{"formula": "W2Mo3N5", "sg": "P-6m2", "case": "tungsten-site hafnium (Hf_W), dopant: Hf, 25%", "xc": "WC", "mean density of states in a window of roughly ±0.4 eV centred on E_F [states/eV per atom]": 0.482}
{"formula": "LiBiAlTaO6", "sg": "P4mm", "xc": "HSE06@PBE", "theoretical E_g [eV]": 3.69}
{"formula": "Ga2TeSe", "sg": "R3m", "case": "two-dimensional crystal, 2 ML", "xc": "PBE+D3(BJ)", "remark": "doubtful", "ionization potential (IP) [eV]": 4.83}
{"formula": "Mo2SSe3", "sg": "P3m1", "case": "Sb substituting for S (site 2 of 2), 1 in 6", "xc": "PBE+D3(BJ)", "energy of substitution [eV]": 2.29}
{"formula": "Ni3Sn-type Ti3In", "xc": "PBE+SOC", "remark": "doubtful", "mean density of states in a window of roughly ±0.2 eV centred on E_F [states/eV per atom]": 0.853}
{"formula": "SnGe4", "sg": "Cm", "xc": "DFT (PBEsol)", "cell length a [angstrom]": 7.177, "cell parameter along the b axis [angstrom]": 20.68, "c [angstrom]": 4.141}
{"formula": "Ca2Be4As3P", "sg": "P1", "case": "arsenic-site selenium (Se_As) (site 2 of 3), on 1 of 15 sublattice sites", "xc": "MS2", "remark": "doubtful: it includes the strain energy of another functional's geometry", "energy of substitution [eV]": 0.02}
{"formula": "Ga3PAs2 (11-20) surface", "sg": "P3m1", "case": "5.9 Å slab", "xc": "DFT (PBEsol)", "electron affinity [eV]": 4.93}
{"formula": "CuAl3 (010) surface", "sg": "C2/m", "case": "5.6 Å slab", "xc": "EAM (force field)", "surface formation energy [J/m²]": 1.27}
{"formula": "rhombohedral WS2", "case": "two-dimensional crystal, 2 ML", "xc": "r2SCAN+D3(BJ)", "remark": "doubtful", "electron affinity [eV]": 4.02}
{"formula": "TiNbO4", "sg": "Pmma", "case": "neutral antisite titanium on the niobium sublattice (Ti_Nb), 24-atom simulation cell", "xc": "DFT (r2SCAN)", "mean outward NN displacement Δr around the defect [angstrom]": -0.019, "maximum change in position of a host atom [angstrom]": 0.068}
{"formula": "L10 CoPt (110) surface", "sg": "P4/mmm", "case": "7.5 Å slab", "xc": "CHGNet 0.3.0 (machine-learned potential)", "surface formation energy [J/m²]": 1.28}
{"formula": "W2Mo2S7Te", "sg": "Cm", "case": "neutral native molybdenum interstitial (Mo_i), 24-atom simulation cell", "xc": "rVV10", "remark": "doubtful: the cells may differ in a second way, such as a distortion that only some of them made, so their differences needn't come from the stated change", "maximum change in position of a host atom [angstrom]": 3.109}
{"formula": "HfTaC2", "sg": "R-3m", "case": "neutral antisite hafnium on the tantalum sublattice (Hf_Ta), 28-atom simulation cell", "xc": "DFT-LDA", "mean outward NN displacement Δr around the defect [angstrom]": 0.030, "maximum change in position of a host atom [angstrom]": 0.031}
{"formula": "ScS", "case": "(110) slab, around 11 angstroms thick, outermost scandium swapped out for indium", "xc": "optB88-vdW", "E_vac − E_F [eV]": 3.64}
{"formula": "Sc4AlInN6", "sg": "C2", "case": "nitrogen-site silicon (Si_N) (site 1 of 3), on 1 of 24 sublattice sites", "xc": "DFT (r2SCAN)", "total spin magnetic moment of the cell [μB]": 1, "largest local magnetic moment (spin contribution) [μB]": 0.194}